First-principles data

SevenNet-l3i5 (machine-learned potential) run on L12 Fe3Ge, +0.8% biaxial strain in the (001) plane finished: energy relative to the unstrained cell = 0.530 meV/atom, mean in-plane stress, positive in tension = 0.830 GPa
PBEsol run on MnO (Cmc21), -1% biaxial strain in the (001) plane (remark: doubtful: it relaxed to a cell whose proportions differ from the given one's by over 8%) finished: magnetic moment = 0.00 μB/atom
HSE06 run on CrNi8Re (P4/m) finished: density of states within about 0.2 eV of the Fermi level = 0.564 states/eV per atom
MACE-MPA-0 (machine-learned potential) run on TiPdAu (I4mm) finished: shear modulus (Hill average) = 62.56 GPa, Young's modulus (Hill average) = 165.9 GPa, elastic constant C11 = 197.5 GPa, elastic constant C12 = 152.7 GPa, elastic constant C13 = 111.6 GPa, elastic constant C33 = 288.6 GPa
PBEsol run on MgNOSc (P4/mmm), -1.2% uniaxial strain along [001] finished: calculated band gap = 0.80 eV
PET-OMat-S (machine-learned potential) run on Zr4AgAl3 (I4/mmm) finished: bulk modulus = 98 GPa
PET-OMat-S (machine-learned potential) run on AlCdIrTi (F-43m) finished: shear modulus (Hill average) = 33.22 GPa, Young's modulus (Hill average) = 92.91 GPa, elastic constant C11 = 166.9 GPa, elastic constant C12 = 145.4 GPa, elastic constant C44 = 67.44 GPa, Poisson's ratio (Hill average) = 0.399
PBEsol run on Al4GaN5 (I-4), at 10 GPa finished: lowest optical phonon at the zone centre (negative if imaginary) = 250.4 cm⁻¹, mean lattice thermal conductivity at 300 K = 115.7 W/(m K), lattice thermal conductivity across the c axis at 300 K = 118.8 W/(m K), lattice thermal conductivity along the c axis at 300 K = 109.5 W/(m K), mean lattice thermal conductivity at 300 K with a single isotope of each element = 120.2 W/(m K)
RS-DDH run on HgPtCl6 (C2/m), +3% uniaxial strain along [001] finished: calculated smallest direct gap = 3.196 eV
HSE06 run on Cu3ZnN (Pm-3m) finished: density of states within about 0.2 eV of the Fermi level = 0.286 states/eV per atom
MACE-MPA-0 (machine-learned potential) run on VMnCd (I4mm) finished: formation energy = 0.15 eV/atom
HSE12s run on Hf2RhNiCu2Al2 (P-4m2) finished: volume = 14.8 Å³/atom
PBEsol+DMFT run on BCo2Ga2La (P4/mmm) finished: largest lasting moment of a d shell in the paramagnet = 0.374 μB, largest instantaneous moment of a d shell = 1.444 μB, mass enhancement of the quasiparticles = 1.541
PBE0+SOC run on Bi2O4Sr (C2/m), +1.5% biaxial strain in the (100) plane, other dimensions held finished: calculated band gap = 4.31 eV
MACE-MPA-0 (machine-learned potential) run on Mg6NbPb3Zr2 (C2/m) finished: lowest optical phonon at the zone centre (negative if imaginary) = 58.18 cm⁻¹
PBEsol run on BiLaO6Pt (P312) (remark: without LO-TO splitting) finished: highest zone-center phonon = 642 cm-1